First-principles data

monoclinic Rb₂Tl₂S₃ (#12) | r2SCAN+rVV10 | shortest Tl–S bond length 2.66 Å | shortest Rb–S bond length 3.28 Å
K3NdHo2S6 (C2/m) | r2SCAN+rVV10 | shortest Ho–S bond length 2.75 Å | shortest Nd–S bond length 2.84 Å | shortest K–S bond length 3.12 Å
La4FeOS6 (P63mc) | DFT-r2SCAN | shortest La–O bond length 2.35 Å | shortest Fe–S bond length 2.45 Å | shortest La–S bond length 2.84 Å
monoclinic Fr₂Li₃At₅ (#12) | r2SCAN+rVV10 | shortest Li–At bond length 2.81 Å | shortest Fr–At bond length 3.92 Å
trigonal TiCr₃Al₂C₂ (#156) | DFT-r2SCAN | shortest Cr–C bond length 1.98 Å | shortest Ti–C bond length 2.08 Å | shortest Cr–Al bond length 2.66 Å
cubic LaYMgGa (#216) | DFT-r2SCAN | shortest La–Ga bond length 3.26 Å | shortest Y–Mg bond length 3.26 Å
monoclinic UV₂Se₆ (#12) | r2SCAN+rVV10 | shortest V–Se bond length 2.39 Å | shortest U–Se bond length 2.72 Å
Li2PdRh2O6 (C2/m) | DFT-r2SCAN | shortest Pd–O bond length 2.01 Å | shortest Rh–O bond length 2.02 Å | shortest Li–O bond length 2.15 Å
orthorhombic MgZr₂ (#63) | DFT-r2SCAN | distance between nearest magnesium atoms 3.12 Å | distance between nearest zirconium atoms 3.12 Å
cubic NbMnFeSi (#216) | DFT-r2SCAN | shortest Mn–Si bond length 2.51 Å | shortest Nb–Fe bond length 2.51 Å | shortest Nb–Mn bond length 2.51 Å
monoclinic Ac₂CuP₂O (#12) | DFT-r2SCAN | distance between nearest phosphorus atoms 2.26 Å | shortest Cu–P bond length 2.35 Å | shortest Ac–O bond length 2.46 Å
tetragonal Ca₁₂Rh₅ (#87) | DFT-r2SCAN | shortest Ca–Rh bond length 2.93 Å